Computed values

Crystal & Symmetry & System & Functional & Remark & Result \\
\hline
RbY$_{2}$TlS$_{4}$(11$\bar{2}$0) surface & No. 187 & 8.0 Å thick & HSE06 & - & electron affinity (EA) 1.73 eV \\
TiPt$_{3}$S$_{3}$Se$_{5}$ & No. 8 & neutral vacancy on the selenium sublattice (VSe) (site 5 of 5), 24-atom supercell, referenced to the pure elements & PET-MAD-S 1.6+D3(BJ) (machine-learned potential) & - & E$_{f}$ 2.35 eV \\
Mg$_{2}$Cd$_{3}$S$_{4}$Se & No. 44 & - & PBEsol & - & reciprocal of the direction-averaged inverse hole effective mass 0.436 m_0; Hill shear modulus 17.04 GPa; isotropic Young's modulus in the Voigt–Reuss–Hill (VRH) scheme 46.51 GPa; polycrystalline Poisson's ratio ν (Hill average) 0.365; longitudinal wave velocity of the polycrystalline aggregate 4.465 km/s \\
TaTi$_{4}$C$_{5}$ & No. 87 & neutral vacancy on the titanium sublattice (VTi), 30-atom supercell, referenced to the pure elements & PBEsol & - & E$_{f}$ 8.32 eV \\
Hf$_{3}$Rh$_{4}$In & No. 166 & neutral vacancy on the hafnium sublattice (VHf) (8-fold site), 32-atom simulation cell & PBEsol & - & electronic density of states near the Fermi level (within about 0.4 eV) 0.686 states/eV per atom \\
GeTiTe$_{3}$ & No. 148 & - & LDA & - & magnetic moment 0.00 μ_B/atom \\
Na$_{3}$LiI$_{4}$ & No. 65 & lead incorporated on the sodium sublattice (PbNa) (site 2 of 2), substituted fraction x = 1/12 & r2SCAN & - & M$_{tot}$ per cell 1 Bohr magnetons \\
CeN & Fm-3m & (110) surface, 7.1 Å film & r2SCAN & - & electronic density of states near the Fermi level (within about 0.2 eV) 2.108 states/eV per atom \\
InGa$_{4}$AsSb$_{4}$ & No. 8 & neutral copper in an interstitial position (Cu$_\text{i}$), 30-atom simulation cell & HSE06 & - & calculated gap between the highest occupied and lowest unoccupied levels 0.000 eV \\
SrNi$_{4}$O$_{8}$ & No. 166 & - & PBEsol & - & electronic density of states near the Fermi level (within about 0.4 eV) 0.648 states/eV per atom; spin polarisation in the vicinity of the Fermi level 45.24 %; largest atomic spin magnetic moment 0.994 Bohr magnetons \\
V$_{5}$MnFe$_{4}$(1 0 1) surface & No. 123 & 11.1 Å thick & PBEsol & - & magnetic moment 0.26 μ_B/atom \\
Yb2InGe2 & P4/mbm & Cd substituting for In, 1 in 6 & r2SCAN+SOC & doubtful: it includes the strain energy of another functional's geometry & substitution energy 0.15 eV \\
CaIn$_{3}$ & No. 194 & - & PBEsol & - & electronic density of states near the Fermi level (within about 0.4 eV) 0.503 states/eV per atom \\
Cs$_{2}$BaSn$_{2}$S$_{4}$(0 1 0) surface & No. 12 & 8.3 Å thick & HISS & - & electron affinity (EA) 1.68 eV \\
FeSi-type PdAl & - & vanadium incorporated on the palladium sublattice, x_V = 3.12% & r2SCAN & - & lattice constant a 4.871 angstrom; doped-site bond distance d$_{avg}$, averaged over the 13 nearest neighbours 2.805 angstrom; relative variation of the volume per atom 0.437 % \\
Zr$_{2}$Ti$_{2}$CrN$_{5}$(1 1 0) surface & No. 107 & 6.6 Å thick & PET-OMat-S (machine-learned potential) & not the ground state & γ$_{surf}$ 0.95 J m-2 \\